Computed values

A bromine dopant on a nitrogen site in ordered Sc0.125Al0.875N in Cm (chemically ordered alloy, host site 2a with 4-fold Al coordination, d_avg = 1.94 Å, in the growth limit that most favors the defect, μ_Br = -2.19 eV and μ_N = -3.05 eV vs. the elements) was studied in r²SCAN with HSE06 band edges (remark: the host itself is unstable; the chemical potentials are unsure; not converged with the cell's size; not checked against measurements), where its formation energy at the VBM for charge state +2 equals -2.73 eV and its formation energy with the Fermi level at midgap equals 2.62 eV. Within r²SCAN with HSE06 band edges, a cobalt dopant on a tantalum site in B-tantalum(V) oxide (growth conditions chosen to minimise the dopant's formation energy, chemical potentials of -1.77 eV (Co) and -8.07 eV (Ta) referenced to the elements) (remark: not checked against measurements) is found to have a formation energy at the VBM for charge state -1 of 4.94 eV, a formation energy at the VBM for charge state -2 of 6.61 eV, a formation energy at the VBM for charge state -3 of 9.36 eV and a formation energy with the Fermi level at midgap of 1.87 eV. An iridium dopant on a titanium site in rhombohedral barium titanium oxide in R3m (growth conditions chosen to minimise the dopant's formation energy, chemical potentials of 0 eV (Ir) and -7.78 eV (Ti) referenced to the elements) was studied in r²SCAN with HSE06 band edges (remark: an unsure finite-size correction; not checked against measurements), where its formation energy at the VBM for charge state +5 equals -4.96 eV. Within r²SCAN with HSE06 band edges, iron at an interstitial site in ordered Mg0.25Zn0.75Se in P-43m (chemically ordered alloy, growth conditions giving the lowest formation energy, Δμ(Fe) = 0 eV with respect to elemental Fe) (remark: a lower state may be missing; an unsure finite-size correction; not checked against measurements) is found to have a formation energy at the VBM for charge state +3 of -0.43 eV. Within r²SCAN with HSE06 band edges, copper at an interstitial site in ordered In0.25Al0.75As in P-43m (chemically ordered alloy, growth conditions giving the lowest formation energy, Δμ(Cu) = 0 eV with respect to elemental Cu) (remark: a lower state may be missing; not checked against measurements) is found to have a formation energy at the VBM for charge state +1 of 0.28 eV, a formation energy at the VBM for charge state 0 of 2.24 eV, a formation energy at the VBM for charge state -1 of 4.24 eV and a formation energy with the Fermi level at midgap of 1.35 eV. Within r²SCAN+rVV10 with HSE06 band edges, Au on Zn's site in MgZnSe2 in P-4m2 (an ordered alloy, in the growth that favours it most, with chemical potentials relative to the elements of 0 eV for Au and -1.48 eV for Zn) (remark: not checked against measurements) is found to have a formation energy at the VBM for charge state +1 of 0.87 eV, a formation energy at the VBM for charge state 0 of 1.29 eV, a formation energy at the VBM for charge state -1 of 2.42 eV and a formation energy with the Fermi level at midgap of 0.95 eV. Within r²SCAN+rVV10 with HSE06 band edges, titanium at an interstitial site in ordered AlSb0.75As0.25 in P-43m (chemically ordered alloy, growth conditions giving the lowest formation energy, Δμ(Ti) = -1.17 eV with respect to elemental Ti) (remark: a lower state may be missing; not checked against measurements) is found to have a formation energy at the VBM for charge state +2 of 0.60 eV, a formation energy at the VBM for charge state +1 of 0.97 eV and a formation energy with the Fermi level at midgap of 1.69 eV. Within r²SCAN with HSE06 band edges, Fe on Ga's site in luzonite Ga3AlAs4 in P-43m (an ordered alloy, in the growth that favours it most, with chemical potentials relative to the elements of -0.04 eV for Fe and -0.73 eV for Ga) (remark: not checked against measurements) is found to have a formation energy at the VBM for charge state +1 of 1.30 eV, a formation energy at the VBM for charge state 0 of 0.93 eV, a formation energy at the VBM for charge state -1 of 1.71 eV, a formation energy at the VBM for charge state -2 of 3.50 eV and a formation energy with the Fermi level at midgap of 0.87 eV. A chromium dopant on a lead site in lead zirconate titanate 50/50 in R3m (3a site, 9-fold coordinated by O, average neighbour distance 2.77 Å, at the chemical potentials giving the lowest formation energy, μ_Cr = -2.4 eV and μ_Pb = 0 eV referenced to the elements) was studied in r²SCAN with HSE06 band edges (remark: a lower state may be missing; not checked against measurements), where its formation energy at the VBM for charge state -4 equals 17.58 eV and its formation energy with the Fermi level at midgap equals 1.93 eV. Within r²SCAN+rVV10 with HSE06 band edges, a fluorine dopant on a selenium site in cristobalite-like germanium(IV) selenide in I-42d (growth conditions chosen to minimise the dopant's formation energy, chemical potentials of -3.32 eV (F) and -0.42 eV (Se) referenced to the elements) (remark: an unsure finite-size correction; not checked against measurements) is found to have a formation energy at the VBM for charge state -3 of 6.77 eV. Within r²SCAN+rVV10 with HSE06 band edges, a scandium dopant on a bismuth site in α-bismuth triselenide (growth conditions chosen to minimise the dopant's formation energy, chemical potentials of -3.85 eV (Sc) and 0 eV (Bi) referenced to the elements) (remark: not checked against measurements) is found to have a formation energy at the VBM for charge state +2 of 0.78 eV, a formation energy at the VBM for charge state 0 of 0.24 eV and a formation energy with the Fermi level at midgap of 0.24 eV. Palladium at an interstitial site in rhombohedral antimony tritelluride in R-3m (under the most favourable growth conditions for the dopant, Δμ_Pd = -0.87 eV relative to the elemental phase) was studied in r²SCAN+rVV10 with HSE06 band edges (remark: an unsure finite-size correction; a lower state may be missing; not checked against measurements), where its formation energy at the VBM for charge state 0 equals 1.10 eV and its formation energy with the Fermi level at midgap equals 1.10 eV. P on O's site in Aurivillius-phase SrBi2Ta2O9 in Cmc21 (on the 8b site with 1 Ta neighbours at a mean 1.89 Å, in the growth that favours it most, with chemical potentials relative to the elements of -3.95 eV for P and -2.25 eV for O) was studied in r²SCAN with HSE06 band edges (remark: not checked against measurements), where its formation energy at the VBM for charge state -1 equals 9.69 eV. Within r²SCAN+rVV10 with HSE06 band edges, a rhodium dopant on a cadmium site in wurtzite cadmium(II) selenide (growth conditions chosen to minimise the dopant's formation energy, chemical potentials of 0 eV (Rh) and -0.58 eV (Cd) referenced to the elements) (remark: the defect may not keep this charge in a larger cell; not checked against measurements) is found to have a formation energy at the VBM for charge state +3 of 1.62 eV. Ni on Bi's site in BiSbTe3 in P2/m (an ordered alloy, in the growth that favours it most, with chemical potentials relative to the elements of -0.52 eV for Ni and -0.51 eV for Bi) was studied in r²SCAN+rVV10 with HSE06 band edges (remark: an unsure finite-size correction; not checked against measurements), where its formation energy at the VBM for charge state -1 equals 1.17 eV, its formation energy at the VBM for charge state -2 equals 1.90 eV, its formation energy at the VBM for charge state -3 equals 2.37 eV and its formation energy with the Fermi level at midgap equals 0.86 eV. A beryllium dopant on a magnesium site in ordered Mg0.5Zn0.5O in Pmc21 (ordered alloy, under the most favorable growth conditions for the defect, Δμ_Be = -4.85 eV and Δμ_Mg = -4.85 eV relative to the elemental phases) was studied in r²SCAN with HSE06 band edges (remark: the host itself is unstable; the chemical potentials are unsure; not checked against measurements), where its formation energy at the VBM for charge state +2 equals 0.64 eV, its formation energy at the VBM for charge state 0 equals 0.42 eV and its formation energy with the Fermi level at midgap equals 0.42 eV. Within r²SCAN with HSE06 band edges, Pt on Ga's site in Ga3AlP4 in P-43m (an ordered alloy, in the growth that favours it most, with chemical potentials relative to the elements of -1.29 eV for Pt and -0.5 eV for Ga) (remark: not checked against measurements) is found to have a formation energy at the VBM for charge state +2 of 2.07 eV, a formation energy at the VBM for charge state +1 of 2.12 eV, a formation energy at the VBM for charge state 0 of 2.72 eV, a formation energy at the VBM for charge state -1 of 3.89 eV, a formation energy at the VBM for charge state -2 of 5.42 eV and a formation energy at the VBM for charge state -3 of 7.66 eV. Within HSE06, a boron dopant on a nitrogen site in ordered In0.125Al0.875N in Cm (ordered-alloy cell, site 2a, Al coordination number 4, mean distance to these Al atoms 1.94 Å, with elemental reference states as the atomic chemical potentials) (remark: an unsure finite-size correction; not checked against measurements) is found to have a formation energy at the VBM for charge state +6 of 0.00 eV. A lead dopant on a boron site in boron nitride in F-43m (growth conditions chosen to minimise the dopant's formation energy, chemical potentials of 0 eV (Pb) and -1.6 eV (B) referenced to the elements) was studied in r²SCAN with HSE06 band edges (remark: not converged with the cell's size; not checked against measurements), where its formation energy at the VBM for charge state +1 equals 10.14 eV and its formation energy with the Fermi level at midgap equals 13.03 eV. Within r²SCAN with HSE06 band edges + a polaron self-interaction correction, Li on Al's site in zinc-blende AlP in F-43m (in the growth that favours it most, with chemical potentials relative to the elements of -1.19 eV for Li and -1.38 eV for Al) (remark: not checked against measurements) is found to have a formation energy at the VBM for charge state -1 of 3.40 eV and a formation energy with the Fermi level at midgap of 2.26 eV. Within r²SCAN with HSE06 band edges, a titanium dopant on a silicon site in alpha-trisilicon tetranitride (Wyckoff 6c, CN = 4 (N), d_avg = 1.74 Å, growth conditions minimizing the formation energy, with μ_Ti − μ_Ti(element) = -2.87 eV and μ_Si − μ_Si(element) = -1.6 eV) (remark: an unsure finite-size correction; not checked against measurements) is found to have a formation energy at the VBM for charge state -3 of 17.14 eV. In on Cd's site in Mg3CdTe4 in P-43m (an ordered alloy, in the growth that favours it most, with chemical potentials relative to the elements of 0 eV for In and -0.16 eV for Cd) was studied in r²SCAN+rVV10 with HSE06 band edges (remark: not checked against measurements), where its formation energy at the VBM for charge state +1 equals -1.21 eV and its formation energy at the VBM for charge state -1 equals 3.25 eV. Within r²SCAN+rVV10 with HSE06 band edges, a silicon dopant on a tellurium site in zinc telluride in F-43m (growth conditions chosen to minimise the dopant's formation energy, chemical potentials of 0 eV (Si) and -1.07 eV (Te) referenced to the elements) (remark: the defect may not keep this charge in a larger cell; not checked against measurements) is found to have a formation energy at the VBM for charge state +2 of 3.03 eV.